{"formula": "wurtzite gallium nitride", "case": "gallium-site manganese adjacent to gallium-site cadmium, charge -1, spin 2, about Cs symmetry, nucleus: Ga with 4 N at 1.90 to 1.96 Å, 3.2 Å from the atom with the most spin, mean of 2 alike", "xc": "PBEsol on HSE06 geometries", "remark": "the isotropic part lacks core polarization", "A_iso(⁶⁹Ga) [MHz]": 30.6, "⁶⁹Ga anisotropic hyperfine parameter b (A∥ = a + 2b) [MHz]": 1.88}